La2RuPd [Amm2] by PET-OMat-S (machine-learned potential) => shear modulus (VRH average) 17.38 GPa, Hill Young's modulus EH 47.69 GPa, Poisson's ratio from the Hill-averaged bulk and shear moduli 0.372, longitudinal sound speed in the polycrystalline material 3.223 km/s, shear sound speed (polycrystalline) 1.456 km/s, θD from the mean sound velocity 168.1 K
CdZn3Te2S2 [Amm2] by r2SCAN => average distance between Te and its 4 nearest neighbours 2.656 Å